* gas-phase reaction Al(CH3CH(CH3)O)I2 → Al(CH3)I2 + CH3CHO: RPBE//PBE0-D3(BJ) (remark: not checked against measurements) reaction enthalpy at 298 K 109.3 kJ/mol
* 1T-HfS2, interstitial chlorine atom, optimal growth conditions for doping, Cl at -1.43 eV on a chemical-potential scale where the pure element is 0: r²SCAN+rVV10 with HSE06 band edges (remark: a lower state may be missing; the guest may have taken a host atom's site; not converged with the cell's size; not checked against measurements) defect formation energy at the valence band maximum (q = +1) 1.16 eV, defect formation energy E^f for a mid-gap Fermi level 2.08 eV
* methylated amorphous SiO2 (a model of SiOCH), with 2.8 Si-CH3 and 1.4 OH per nm², reaction [C4H9O3P]H* + HfCl4 → [C4H9O3P]HfCl3* + HCl at a full inhibitor layer of butylphosphonic acid (bound by BuPO3H2 + OH* → PC4H10O3* + H2O; 0.7 per nm²), 1.45 nm² cell, gas at 10 Pa: transition-state theory on HSE06-D3(BJ)//r²SCAN+rVV10 (remark: not checked against measurements; a chelated product may be lower; no saddle was found; one patch of a glass that a learned potential made; the products lie above the transition state; the slab may have a lower form; with estimated vibrations) log10 of the site-normalized net reaction rate in s⁻¹ at 150 °C, with competing channels neglected 0.6, log10 of the site-normalized net reaction rate in s⁻¹ at 250 °C, with competing channels neglected 3.5, log10 of the site-normalized net reaction rate in s⁻¹ at 350 °C, with competing channels neglected 4.1
* adlayer of Cp on Ru/Si-terminated CsCl-type RuSi(110), cell cross-section 1.7 nm^2: r²SCAN+rVV10//rev-vdW-DF2 (remark: not checked against measurements) mean formation energy per adsorbate at 0.6 per nm², against CH4(g) and H2(g) 5.83 eV, mean formation energy per adsorbate at 1.2 per nm², against CH4(g) and H2(g) 5.80 eV, mean formation energy per adsorbate at 1.8 per nm², against CH4(g) and H2(g) 5.92 eV, mean formation energy per adsorbate at 2.4 per nm², against CH4(g) and H2(g) 5.94 eV, mean formation energy per adsorbate at 2.9 per nm², against CH4(g) and H2(g) 6.05 eV, mean formation energy per adsorbate at 3.5 per nm², against CH4(g) and H2(g) 6.16 eV
* MgZn2-type Cu2Cd: r²SCAN + spin-orbit coupling + Boltzmann transport (remark: the same calculation in r2SCAN missed its lab check) a-axis electron mean free path at 295 K, ρλ/ρph 14.0 nm, electron mean free path λ along c at 295 K, from the ρλ product and the phonon-limited resistivity 13.1 nm, current-weighted electron MFP along a at 295 K 15.8 nm, current-weighted electron MFP along c at 295 K 14.0 nm
* gas-phase reaction Al(N(CH3)2)(C2H5)2 → Al(N(CH3)2) + CH3CH2CH2CH3: ωB97M(2)//PBE0-D3(BJ) (remark: not checked against measurements) reaction enthalpy at 298 K 91.5 kJ/mol
* one Zn atom on free-standing monolayer 1H-WS2 with two neighbouring empty S columns: HSE06+rVV10 on r²SCAN+rVV10 geometries (remark: not checked against measurements) permeation barrier across the sheet, referenced to the landing site 2.04 eV
* amorphous InGaZnO4 (cooled at 270 K/ps), O atom (bonded to 2 In and 2 Zn at 1.92 to 2.30 Å), defect-free, quenched sample 3: LAK on r²SCAN geometries (remark: such values missed their lab check; a learned potential made the glass) nuclear quadrupole coupling constant C_Q of ¹⁷O 0.89 MHz
* gaseous InMe2F, name: fluorodimethylindium: ωB97M-V//ωB97X-D3(BJ) (remark: not checked against measurements) IP_vert 10.01 eV, IP_ad 9.10 eV, adiabatic electron affinity (EA_a) 0.63 eV, anion vertical electron detachment energy (VEDE) 1.51 eV
* amorphous Ga-Zn-O with Ga:Zn = 1:2, Zn atom (bonded to 5 O at 1.88 to 2.42 Å), no defects, quench #1: LAK on r²SCAN geometries (remark: such values missed their lab check; a learned potential made the glass) ⁶⁷Zn quadrupole coupling constant (C_Q) -32.7 MHz
* pristine Mo(110), Ga atom (in C4H10Ga; bonded to 2 C, and to 4 Mo of the surface) of reacted GaEt3 (split into C4H10Ga (on Mo) and C2H5 (on Mo)), areal coverage of 0.89 per square nanometer: PBEsol ΔSCF on r²SCAN+rVV10 geometries (remark: not checked against measurements; other products may be lower) core-level Ga 2p3/2 binding-energy shift (relative to Ga bonded to 3 C in gaseous GaEt3, after adding the adsorbate-free surface's work function) -1.92 eV
* fragmentation of adsorbed CHCHC into CHC and CH adspecies on Si-terminated TaSi2(10-12): optB88-vdW//rev-vdW-DF2 (remark: not checked against measurements; the surface itself rearranges) reaction energy at infinite separation of the adsorbed species 0.26 eV
* Ca + Te system (two neutral atoms in free space), vs. Ecm, classical scattering on the repulsive part of V(r), lowest state found: scalar-relativistic MP2 (remark: not checked against measurements) diffusion cross section at 100 eV 4.95 Å², diffusion cross section at 300 eV 2.92 Å², diffusion cross section at 1000 eV 1.46 Å², diffusion cross section at 3000 eV 0.723 Å²
* gaseous NiHBr, name: bromohydridonickel: r²SCAN-D4//ωB97X-D3(BJ) (remark: not checked against measurements) IP_vert 10.20 eV, adiabatic ionization energy (rearranged cation) 8.83 eV, EA_v 2.23 eV, adiabatic electron affinity (EA_a) 2.39 eV, anion vertical electron detachment energy (VEDE) 2.60 eV
* ordered Hf0.5Zr0.5O2 (Cmmm), interstitial chromium atom: hybrid DFT (HSE06) (remark: a lower state may be missing; less sure for a partly filled d or f shell; the host's gap may be too narrow; this method missed its lab check) (+4/+3) thermodynamic transition level above the valence band edge 0.64 eV, (+4/+3) thermodynamic transition level below the conduction band edge 4.68 eV, (+3/+2) thermodynamic transition level above the valence band edge 3.60 eV, (+3/+2) thermodynamic transition level below the conduction band edge 1.72 eV, (+2/+1) thermodynamic transition level above the valence band edge 4.39 eV, (+2/+1) thermodynamic transition level below the conduction band edge 0.93 eV
* amorphous In-Zn oxide (In:Zn = 2:1), O atom (bonded to 3 In and 1 Zn; 3.89 Å from the defect) at interstitial H (charge -1; as a hydroxyl; nearest metals In at 2.5 Å, Zn at 2.6 Å, In at 2.7 Å, In at 2.9 Å and In at 2.9 Å): HSE06 on r²SCAN geometries (remark: such values missed their lab check; a learned potential made the glass; it may ionize in a larger cell; metals trap two of the electrons, and in HSE06 such forms are almost never as stable as charge +1; includes a lasting rearrangement of the glass) nuclear quadrupole coupling constant C_Q of ¹⁷O 3.45 MHz
* Pca2₁ ZrO2 with 12.5% Ti on the cation sites, 0 GPa, Zr28Ti4O64 quasirandom supercell, single configuration, single domain, 1-axis on the long axis, 3-axis on the polarization vector as defined from cubic fluorite: r²SCAN+rVV10 (remark: not checked against measurements) e33 -2.85 C m⁻², e31 -4.27 C m⁻², e32 -3.27 C m⁻², e15 -0.55 C m⁻², e24 0.67 C m⁻²
* the gas-phase dissociative electron attachment e⁻ + HfOBr → HfBr + O⁻: r²SCAN-D4//ωB97X-D3(BJ) (remark: not checked against measurements) thermodynamic energy threshold E_thr at 0 K 6.45 eV
* Si(100)-(2×1), with one H on each dimer atom, etch step H2O2(g) → H2O (near the surface, with no covalent bond to it) + O (on the site's own Si and its neighbour Si), with the surface's Si-Si (the named bond) parted (the first reaction of H2O2 near the Si-Si dimer bond of (*Ge)(*Si)(*SiH)SiH; Ge in place of one of the site's Si neighbours), 1.18 nm² cell: RPBE//r²SCAN+rVV10 (remark: not checked against measurements) pre-reaction adsorption energy, negative for a bound state 0.09 eV, reaction energy from the separated reactants to the product -4.53 eV
* amorphous TiO2 surface bearing 4.1 OH groups per nm², reaction Ru(tmm)(CO)3 → Ru(tmm)(CO)2* + CO (Ru(tmm)(CO)3 = tricarbonyl(trimethylenemethane)ruthenium) at a full inhibitor layer of trimethoxy(propyl)silane (bound by Si(nPr)(OMe)3 + H* → SiC5H13O2* + CH4O; 2.0 per nm²), simulation cell cross-section 1.46 nm²: ωB97M-V//r²SCAN+rVV10 (remark: not checked against measurements; one patch of a glass that a learned potential made) reaction energy to the fully separated products, referenced to the separated reactants 0.81 eV
* gas-phase reaction Ru(EtCp)(dmpd) + Si(OH)4 → Ru(OSi(OH)3)(EtCp) + Hdmpd, second reactant: a molecular model of a silanol, in a model with no Si-H; surface modeled: silica; Hdmpd: 2,4-dimethyl-1,3-pentadiene, dmpd: 2,4-dimethylpentadienyl: transition-state theory with Eckart tunneling on r²SCAN-D4//ωB97X-D3(BJ) (remark: not checked against measurements; part of the path wasn't followed, so the barrier may be higher) log₁₀ of the rate coefficient in cm³ molecule⁻¹ s⁻¹ at 100 °C in the high-pressure limit -27.8, log₁₀ of the rate coefficient in cm³ molecule⁻¹ s⁻¹ at 200 °C in the high-pressure limit -23.5, log₁₀ of the rate coefficient in cm³ molecule⁻¹ s⁻¹ at 300 °C in the high-pressure limit -20.9, log₁₀ of the rate coefficient in cm³ molecule⁻¹ s⁻¹ at 400 °C in the high-pressure limit -19.7
* SiH3(NMe2) adsorbed on bare bixbyite Y2O3(111), molecular adsorption, coverage 0.52 nm⁻²: r²SCAN+rVV10 substrate deformation energy E_def,sub 0.83 eV, energy cost of distorting the adsorbate from its free geometry to its adsorbed geometry 2.09 eV, interaction energy between the distorted adsorbate and distorted surface -4.72 eV, non-local van der Waals contribution to the adsorption energy -0.44 eV
* halite-type Al0.67Sc0.33N with lutetium replacing 16.7% of the host cations, zero external stress, random alloy modelled by one Al24Sc16Lu8N48 SQS: DFT (r2SCAN) (remark: the same calculation in r2SCAN+rVV10 missed its lab check) energy above the wurtzite phase 99.4 meV per formula unit
* the Σ3 (22-1)/(001)[1-10] asymmetric tilt grain boundary in fluorite NiSi2: RPBE (remark: not checked against measurements) W_sep 1.87 J m-2